Computed values

gaseous Ir(CO)(PH3), name: carbonyl(phosphine)iridium by PBE0-D3(BJ)//ωB97X-D3(BJ) (remark: not checked against measurements; includes a large, rough spin-orbit shift) -> adiabatic ionization energy 7.60 eV, vertical electron affinity 0.71 eV, adiabatic electron affinity 1.20 eV
fluorinated anatase TiO2(001), with 4.7 terminal F per nm², etch step *TiF + *O + HF(g) + H2O(g) → *TiF-F + *O-H + H2O(g) (HF splitting its H-F bond over TiF and O, with H2O as the proton's relay), 1.28 nm² cell by r2SCAN+rVV10 -> length of the new Ti-F bond in the product 1.77 Å, length of the new O-H bond in the product 0.97 Å
perovskite polymorph of SrTiO3, (110) film at -1% biaxial strain, space group C2/m, pseudocubic axes a ≤ b by LDA (remark: the same calculation in r2SCAN+rVV10 missed its lab check; functionals disagree on whether it's polar; r2SCAN+rVV10 missed a lab check of how strain shifts anatase's soft mode; omits the quantum motion that keeps real SrTiO3 non-polar) -> soft-mode frequency along a 69 cm-1, soft-mode frequency along b 69 cm-1, soft-mode frequency along c 114 cm-1, soft-mode share of the ionic permittivity along a 0.53, soft-mode share of the ionic permittivity along b 0.61, soft-mode share of the ionic permittivity along c 0.95
low-density amorphous InGaZnO4 (5.53 g/cm³), O atom (bonded to 1 In, 1 Ga and 2 Zn at 1.90 to 2.18 Å), defect-free, quenched sample 7 by HSE06 on r2SCAN geometries (remark: such values missed their lab check; a learned potential made the glass; the sign means little, as η is near 1) -> quadrupole coupling C_Q of ¹⁷O 1.92 MHz
A-type La2O3, missing lanthanum atom, net spin 0 μB at charge -1 and 1 μB at charge -2, in a metastable form at charge -2 by r²SCAN (remark: one charge is never the lowest (negative U)) -> mass-weighted displacement ΔQ between the charge states (-1/-2) 4.93 amu^½ Å, largest displacement of an atom between the charge states (-1/-2) 0.84 Å
bare Cu(111) surface, surface Cu atom (bonded to 9 Cu, and to Ga of the adsorbate; level with the adsorbate-free surface's top heavy atom; one of 3 alike) beside intact adsorbed GaCl, coverage 1.14 per nm² by r2SCAN+rVV10 -> shortest bond length Cu-Cu 2.48 Å, longest bond length Cu-Cu 2.57 Å, bond length Cu-Ga (to the adsorbate) 2.39 Å
monoclinic HfO2 [P21/c, No. 14], rhenium at the hafnium position by HSE (remark: spin-orbit coupling matters here, and is left out; less sure for a partly filled d or f shell; the host's gap may be too narrow) -> transition level above valence band (0/-1) 4.65 eV, transition level below conduction band (0/-1) 1.03 eV, transition level above valence band (-1/-3) 5.08 eV, transition level below conduction band (-1/-3) 0.60 eV
CH2OH adsorbed on Ru(10-15) by optB88-vdW//rev-vdW-DF2 (remark: the same calculation in rev-vdW-DF2 missed its lab check) -> formation energy (against CH4(g), H2O(g) and H2(g)) 0.35 eV
Si(100)-(2×1), with one Cl on each dimer atom, methylsilane adsorbed, 1.18 nm² cell, gas at 10 Pa by transition-state theory on rev-vdW-DF2//r2SCAN+rVV10 (remark: not checked against measurements) -> log10 of the equilibrium fractional coverage by the intact molecule, ignoring reactions (250 °C) -9.2
gas-phase dissociative electron attachment e⁻ + SiHMe(OEt) → SiH(OEt) + CH3⁻ by ωB97M-V//ωB97X-D3(BJ) (remark: not checked against measurements) -> thermochemical threshold energy at 0 K 2.07 eV
Si(001)-2x1:Cl, reaction SiH4(g) + Cl* → H* + SiH3Cl(g) (exchange with a surface group; the two bonds swap partners) at a surface Ge atom next to Ge, 2.36 nm² cell by HSE06-D3(BJ)//r2SCAN+rVV10 (remark: not checked against measurements; a higher saddle may lie on the way; includes a rearrangement after desorption; other bonds change too; the saddle covers only a later part of the step) -> overall barrier (largest rise from any state to a later one, desorption included) 1.35 eV
trigonal Ta2N (tantalum nitride) [P-31m, No. 162], tin interstitial by optB86b-vdW on r2SCAN geometries (remark: not checked against measurements) -> solution energy (against bulk Sn) 8.84 eV
AlH3* + CoCl2* → AlH3Cl* + CoCl* step on the (110) surface of CoAl with mixed Al/Co termination by RPBE//rev-vdW-DF2 (remark: the program warned about an electronic state; only an estimate, as no saddle converged; the top lies below the separated reactants or products) -> activation barrier from the separately adsorbed reactants -0.30 eV
transfer of one hydrogen atom from adsorbed Mo(NH3)F5 to the Mo/N-terminated β-Mo2N(001) surface to leave adsorbed Mo(NH2)F5 by harmonic transition-state theory on r2SCAN+rVV10//rev-vdW-DF2 (remark: the same calculation in rev-vdW-DF2 missed its lab check on barriers) -> log10 of the forward rate constant in s⁻¹ (200 °C) 1.5, log10 of the forward rate constant in s⁻¹ (300 °C) 3.6, log10 of the forward rate constant in s⁻¹ (400 °C) 5.0
amorphous SiO2 with 4.1 OH groups/nm², surface Si atom (bonded to 3 O, and to O of the adsorbate; 1.6 Å below the adsorbate-free surface's top heavy atom) beside reacted Hf(OEt)4 (split into C6H15HfO3 (on O) and C2H5O (on Si)), coverage 0.34 per nm² by PBEsol ΔSCF on r2SCAN+rVV10 geometries (remark: its lab check passed, but had no case like this; one small patch, and a learned potential made the glass; the surface is metastable, as it has a lower form; other products may be lower) -> core-level Si 2p3/2 binding energy (from the vacuum level of the adsorbate-free surface, calibrated to one measured line) 108.57 eV, core-level Si 2p3/2 binding-energy shift (relative to the substrate's own line) -0.02 eV
β-Si3N4(0001) with surface densities of 6.0 NH2/nm² and 6.0 NH/nm², etch step (*N)2Si(OH)2 + H2O(g) → (*N)Si(OH)3 + *NH (H2O breaking the Si-N back bond; once the site has reacted with 1 H2O; the site also has a dative bond to *NH2), 1.50 nm² cell by r2SCAN+rVV10 (remark: other bonds change too) -> length of the new Si-O bond in the product 1.63 Å, length of the new N-H bond in the product 1.02 Å